Computed values

ordered CuIn0.5Ga0.5O2 (space group P-3m1, trigonal) (1 + 1 superlattice) was studied in DFT (PBE) (remark: doubtful), where its m_h* (harmonic average over directions) equals 3.140 mₑ.

A two-dimensional (2D) nanosheet of NbS2 (two layers, turned 180°, S over a hollow) was studied in r2SCAN+rVV10, where its WF equals 6.3 eV.

Within DFT (PBE), ordered CdTe0.5Se0.5 (space group P63mc, hexagonal) (remark: doubtful: it includes the strain energy of another functional's geometry) is found to have a formation enthalpy of -0.5 eV/atom.

ordered Na0.5Li0.5Ta0.5Nb0.5O3 (space group R3, rhombohedral) (1 + 1 superlattice) was studied in MACE-MPA-0 (machine-learned potential), where its second-order elastic constant C44 equals 47.61 GPa, its largest normal-mode wavenumber at the simulation cell's Brillouin-zone center equals 896.0 cm⁻¹, its Poisson's ratio (Hill) equals 0.259, its longitudinal acoustic velocity (polycrystalline average) equals 5.561 km/s, its transverse sound velocity v_t of the polycrystalline aggregate equals 3.173 km/s and its Debye characteristic temperature from elastic data equals 460.8 K.

A two-dimensional (2D) nanosheet of MoTe2 (two layers, parallel, Te over Mo) was studied in GLLB-SC, where its computed direct band gap equals 1.489 eV.

Within vdW-DF-cx, a two-dimensional (2D) nanosheet of MoS2 (two layers, parallel, S over S) is found to have an electron affinity (EA) of 4.2 eV.

Within DFT (PBE), Li2MgAg (space group Pmma, orthorhombic) (2 + 2 superlattice) is found to have a DOS within ~0.4 eV of E_F of 0.358 states/eV per atom.

Within DFT (PBE), zinc-blende GaP (space group F-43m) is found to have a m_h* (harmonic average over directions) of 0.196 mₑ. In the lab, GaP (F-43m) shows a hole mass of 0.62 m_e (zincblende).